Simulation summary

Calculations on HfZrPtS3Se3 (Cm) with PBE0 (remark: doubtful) yield an extinction coefficient at 589 nm of 0.049. Calculations on rocksalt HgSe (Fm-3m, No. 225) with DFT-HSE06 yield a calculated band gap of 0.00 eV. In the lab, HgSe (F-43m) shows a band gap of 0.0 eV (zero-gap material). Calculations on Ge6Si5C3 (Cm) (+2% uniaxial strain along [001]) with SevenNet-0 (machine-learned potential) (remark: doubtful: it relaxed to a cell whose proportions differ from the given one's by over 8%) yield a volume of 16.7 Å³ per atom. Calculations on K1 Li4 Rb3 Te4 (I4mm, No. 107) ((001) plane strained biaxially by -1.5%) with DFT-PBEsol yield a mean electron mass of 0.23 electron masses.